Computed values

With r2SCAN+rVV10, we obtain for polar orthorhombic (Pca21) HfO2 with Sr on 6.25% of the cation sites and compensating vacancies on 3.12% of the O sites ((111) film at -2% biaxial strain, one quasi-random Hf30Sr2O62 cell, uniform polarization reversal with the polar and spacer layers swapping roles) a volume per cation at the transition state of 33.23 Å³ and a computed band gap (at the transition state) of 4.26 eV.
With r2SCAN with half a core hole, we obtain for an O atom (neighbours Ga at 1.81 Å (which has 4 O), Ga at 1.88 Å (5 O), In at 2.14 Å (6 O)) in amorphous In-Ga oxide (In:Ga = 1:2) (defect-free, quenched sample 6, 1 eV broadening, energy scale calibrated to ZnO's measured peak) (remark: not checked against measurements; a learned potential made the glass) a σ_peak (O K-edge absorption, 1st of 4 peaks) of 1.16 Mb, an O K-edge XAS intensity at the top of peak 2 of 4 (as a cross section) of 0.78 Mb, a σ_abs at the 3rd of 4 O K-edge peaks of 0.90 Mb and an oxygen K-edge X-ray absorption cross section at peak 4 of 4 of 0.53 Mb.
With PBEsol at r2SCAN's lattice, we obtain for O_i-Si_Hf in HfZrO4 (space group Pc) (polar orthorhombic phase, Hf and Zr in alternate (001) planes, charge +2, at a 4-fold site of O, C1 symmetry, local vibrational mode: the 2nd highest of 5) (remark: its lab check passed, but had no case like this) a mode frequency (harmonic) of 894 cm⁻¹.
Calculations on the band of the O-H stretch of weakly hydrogen-bonded OH bonded to three La (the lower in wavenumber of 2 such; one mode per cell) at the reacting site after the step O-H* + HfCl4 → O-HfCl3* + HCl on hydroxylated hexagonal La2O3(0001) at a coverage of 10.0 OH per nm² (1.2 nm² cell) with rev-vdW-DF2 (remark: not checked against measurements; one of several forms of this termination; the product may have lower forms) yield an IR intensity per cell with the field normal to the surface of 27 km/mol.
With HSE06 ΔSCF, we obtain for an In atom (bonded to 4 O at 2.02 to 2.19 Å and 1 N at 2.28 Å; bonded to the added N; 0.1 Å into the amorphous InGaZnO4 from the interface) at an O vacancy with added N (charge +1; 0.3 Å into the amorphous InGaZnO4 from the interface) in a stack of amorphous SiO2/amorphous InGaZnO4 heterostructure (remark: atoms' shifts narrowly missed their lab check; one small model of the interface; includes a wider rearrangement of the stack) an In 3d CLS vs. the same atom with the defect absent of 0.16 eV.
With r2SCAN+rVV10, we obtain for layered hexagonal (held flat) Al0.75Sc0.25N with P on 2.08% of the anion sites (stress-free, one quasi-random Al36Sc12PN47 cell) an effective coordination of Al atoms of 4.4, a mean bond length at Al sites of 1.964 Å, an effective coordination of Sc atoms of 4.8, a mean bond length at Sc sites of 2.113 Å, an effective coordination of N atoms of 4.4 and a mean bond length at N sites of 1.992 Å.
Calculations on an O atom (bonded to 2 In and 1 Ga; 2.62 Å from the defect) at interstitial H (charge -1; as a hydroxyl; nearest metals In at 2.5 Å, In at 2.5 Å, Zn at 2.5 Å, In at 2.8 Å and In at 3.0 Å) in amorphous 4:1:1 indium-gallium-zinc oxide with DFT-r2SCAN (remark: such values missed their lab check; a learned potential made the glass; metals trap two of the electrons, and in HSE06 such forms are almost never as stable as charge +1; includes a lasting rearrangement of the glass) yield a NQCC C_Q for ¹⁷O of 4.62 MHz and an EFG tensor asymmetry of 0.71.
Calculations on an N atom (in C6H18N3Zr; bonded to 2 C and Zr; one of 2 alike) of the adsorbed product of the step O-Zr(NEtMe)3* + NH3 → O-Zr(NH2)(NEtMe)2* + HNEtMe (earlier: Zr(NEtMe)4 binds at O-H and loses NEtMe as HNEtMe) on (101)-oriented α-cristobalite SiO2 with a single-silanol surface concentration of 4.9 × 10¹⁴ cm⁻² (coverage 0.61 per nm²) with r2SCAN ΔSCF on r2SCAN+rVV10 geometries (remark: its lab check passed, but had no case like this; the product may have lower forms) yield an E_B(N 1s) (adsorbate-free surface E_vac = 0, calibrated to one experimental line) of 402.85 eV.